Simulation summary

1. Cr2RhB2 (chromium rhodium boride) in Immm, orthorhombic: r2SCAN+SOC orbital moments (spins along a, Cr) -0.005 μB, orbital moments (spins along c, Cr) -0.005 μB
2. 6H-SiC in P6_3mc, hexagonal, free holes: HSE06+SOC Seebeck coefficient at 300 K (doping 1e+18 per cm³) 606 μV/K, Seebeck coefficient at 300 K (doping 1e+19 per cm³) 408 μV/K, Seebeck coefficient at 300 K (doping 1e+20 per cm³) 215 μV/K
3. C15 Pt2Ho: r2SCAN meta-GGA field gradient Vzz (Pt) -24.8 ×10²¹ V/m², field gradient's asymmetry (Pt) 0.00
4. tetragonal scheelite VBiO4, vanadium self-interstitial, in the growth that favours it most: r2SCAN with HSE06 band edges (remark: further charges may be stable) formation energy with Fermi level at valence band top (charge +1) -0.20 eV
5. intermetallic MnRhPtCu in Pmmm, orthorhombic: r2SCAN+SOC magnetic anisotropy constant 1.31 MJ/m³, magnetic anisotropy energy 0.45 meV per magnetic atom
6. intermetallic Yb7Au3 in P6_3mc, hexagonal: r2SCAN meta-GGA field gradient Vzz (Au) 15.1 ×10²¹ V/m², field gradient's asymmetry (Au) 0.32, quadrupole coupling size (Au) 200 MHz, highest NQR line (Au) 101 MHz
7. arsenene monolayer supported on Pd (110): r2SCAN+rVV10 (remark: the sheet didn't stay whole) change of vacuum level on adding the sheet -0.354 eV
8. Hf2TaFe in P4/mmm: r2SCAN meta-GGA mean spins by Hirshfeld partitioning (Fe) 1.15 μB